{"compound": "chalcopyrite CdSiAs₂", "space_group": "I4̄2d", "method": "GLLB-SC", "harmonic mean of the directional hole effective masses [m_0]": 0.161}
{"compound": "GeSi₆C", "space_group": "R3m", "system": "(112̄0) face, d_slab = 5.5 Å", "method": "HSE", "remark": "doubtful: it includes the strain energy of another functional's geometry", "specific surface energy [J m⁻²]": 1.26}
{"compound": "Zn₂Au₃Ti", "space_group": "P4/mmm", "system": "magnesium substituting for zinc, substituted fraction x = 1/8", "method": "HSE", "DOS within ~0.4 eV of E_F [states/eV per atom]": 0.329, "spin polarization near E_F [%]": 8.12, "highest spin moment of any atom [μB]": 0.975}
{"compound": "delta-MoN", "space_group": "P63mc", "system": "Li substituting for Mo (site 1 of 2), 1 in 16", "method": "r²SCAN", "unit-cell parameter a [Å]": 5.740, "cell length c [Å]": 5.581, "atomic volume change ΔΩ/Ω_0 [%]": -0.927}
{"compound": "RhTaZr₂", "space_group": "P4/mmm", "method": "PBEsol+DMFT", "highest long-lived on-site d-electron moment in the paramagnetic (PM) phase [μB]": 0.055, "largest equal-time local magnetic moment of any d shell [μB]": 1.218}
{"compound": "CaCd3O2S2", "space_group": "Pmm2", "method": "r²SCAN", "calculated energy band gap [eV]": 1.14}
{"compound": "Al₂CuAgS₄", "space_group": "I4̄2m", "method": "GGA-PBEsol", "m_e* [m_0]": 0.21}
{"compound": "Nb6C5N", "space_group": "P-31m", "system": "neutral C interstitial, 36-atom cell, from the pure elements", "method": "PET-OMat-S (machine-learned potential)", "formation energy E_f [eV]": 3.84}
{"compound": "Bi₂Mg₂RbCs", "space_group": "P4mm", "system": "neutral vacant bismuth site (site 2 of 2), 48-atom simulation cell", "method": "HISS", "remark": "doubtful", "calculated largest spacing between adjacent energy levels near the Fermi level [eV]": 0.990, "net μ_spin per cell [μB]": 1}
{"compound": "VZr₂Te₄", "space_group": "C2/m", "system": "(110) face, d_slab = 11.2 Å", "method": "HSE", "calculated energy band gap [eV]": 0.00}
{"compound": "Ca₃PClBr₂", "space_group": "P4/mmm", "method": "WC", "polycrystalline shear modulus in the Voigt-Reuss-Hill approximation [GPa]": 26.53, "polycrystalline Young's modulus (Hill) [GPa]": 65.47, "elastic constant C11 [GPa]": 99.30, "elastic constant C12 [GPa]": 14.02, "elastic constant C13 [GPa]": 12.16, "elastic constant C33 [GPa]": 93.95}
{"compound": "AlNiNO", "space_group": "P4/nmm", "system": "(100) face, d_slab = 5.3 Å", "method": "PBEsol+DMFT", "highest long-lived on-site d-electron moment in the paramagnetic (PM) phase [μB]": 0.265, "largest equal-time local magnetic moment of any d shell [μB]": 1.186, "effective mass enhancement": 1.469}
{"compound": "Hf₂CaSrSb₄", "space_group": "P2/m", "method": "revTPSS", "remark": "doubtful: it includes the strain energy of another functional's geometry", "enthalpy of mixing ΔH_mix from the R3̄m end members CaHfSb₂ and SrHfSb₂ [meV atom⁻¹]": 5.680}
{"compound": "Cu₈Y₃Mg", "space_group": "Cm", "system": "palladium substituting for copper (site 3 of 4), substituted fraction x = 1/24", "method": "r²SCAN", "unit-cell parameter a [Å]": 8.899, "unit-cell edge length b [Å]": 5.154, "cell length c [Å]": 8.988, "⟨d_NN⟩ (dopant site, 12-fold coordination) [Å]": 2.837, "atomic volume change ΔΩ/Ω_0 [%]": 0.464}
{"compound": "Hg2Zn3Te5", "space_group": "Cm", "system": "neutral Te interstitial, 30-atom cell, from the pure elements", "method": "HSE", "remark": "doubtful: it includes the strain energy of another functional's geometry", "formation energy E_f [eV]": 2.06}
{"compound": "β-AlNi", "system": "iridium substituting for nickel, substituted fraction x = 1/16", "method": "SOGGA", "DOS within ~0.4 eV of E_F [states/eV per atom]": 0.437}
{"compound": "NbV2Ga2", "space_group": "P4/mbm", "system": "Ti substituting for V, 1 in 12", "method": "HSE", "remark": "doubtful: it includes the strain energy of another functional's geometry", "substitution energy [eV]": -0.39}
{"compound": "Ru₆MoW", "space_group": "P3̄m1", "system": "neutral molybdenum-on-tungsten antisite, pure-element reservoirs, 48-atom supercell", "method": "HSE", "remark": "doubtful: it includes the strain energy of another functional's geometry", "formation energy E_f [eV]": 0.09}
{"compound": "ZrTaS₄", "space_group": "P2/m", "system": "neutral tantalum self-interstitial, 24-atom simulation cell", "method": "v2-sregTM", "DOS within ~0.4 eV of E_F [states/eV per atom]": 0.494}
{"compound": "In₂S₃", "space_group": "Fddd", "system": "(010) face, d_slab = 8.0 Å", "method": "HSE", "remark": "doubtful: this method may have relaxed the cell to another structure than the given one", "calculated energy band gap [eV]": 2.30, "measured": "bulk In2S3 (β, I41/amd): band gap 2.0 eV (direct)"}
{"compound": "In4Ga2P3As3", "space_group": "Pm", "system": "neutral Ga-on-In antisite (site 1 of 4), 24-atom cell, from the pure elements", "method": "SevenNet-l3i5 (machine-learned potential)", "formation energy E_f [eV]": -0.32}
{"compound": "Ag₂TiF₈", "space_group": "P3̄m1", "method": "r²SCAN", "unit-cell parameter a [Å]": 6.534, "cell length c [Å]": 4.144, "ρ_calc [g/cm3]": 4.505, "mean nearest-neighbor separation [Å]": 1.946, "mean Ag–neighbor distance (5 nearest neighbors) [Å]": 2.150}
{"compound": "AlPtCa", "space_group": "Pbcm", "system": "(010) face, d_slab = 11.3 Å", "method": "rev-vdW-DF2", "remark": "doubtful", "DOS within ~0.2 eV of E_F [states/eV per atom]": 0.446}
{"compound": "Ti₄N₂PSb", "space_group": "P6̄m2", "system": "neutral titanium-on-antimony antisite, 32-atom simulation cell", "method": "TM", "DOS within ~0.4 eV of E_F [states/eV per atom]": 0.561}
{"compound": "β-Ge₃N₄", "space_group": "P6₃/m", "system": "manganese substituting for germanium, substituted fraction x = 1/18", "method": "MS0", "remark": "doubtful: it includes the strain energy of another functional's geometry", "substitution energy [eV]": 0.96}
{"compound": "In₅As₄Sb", "space_group": "Imm2", "system": "(100) face, d_slab = 8.7 Å", "method": "GGA-PBEsol", "ionization potential (IP) [eV]": 4.84}
{"compound": "ZrScBa₂O₆", "space_group": "Fm3̄m", "system": "sulfur substituting for oxygen, substituted fraction x = 1/18", "method": "GGA-PBEsol", "substitution energy [eV]": 2.99}
{"compound": "ZnCu₂SiSSe₃", "space_group": "Cm", "system": "(010) face, d_slab = 11.5 Å", "method": "HSEsol", "ionization potential (IP) [eV]": 6.08}
{"compound": "CoRuHfSc", "space_group": "F4̄3m", "method": "optB86b-vdW", "DOS within ~0.2 eV of E_F [states/eV per atom]": 0.436, "average Fermi velocity [10⁵ m/s]": 3.699}
{"compound": "Zr₃N₂", "space_group": "R3m", "system": "(112̄0) face, d_slab = 9.6 Å", "method": "GGA-PBEsol", "work function Φ [eV]": 3.25}
{"compound": "zircon-type VYbO₄", "system": "(110) face, d_slab = 9.9 Å", "method": "MS-PBEl", "remark": "4f moments left out", "net magnetization [Bohr magnetons per atom]": 0.00}
{"compound": "Sn₂Cu₂Pd", "space_group": "P6̄m2", "system": "lithium substituting for palladium, substituted fraction x = 1/6", "method": "MACE-MPA-0 (machine-learned potential)", "substitution energy [eV]": 0.33}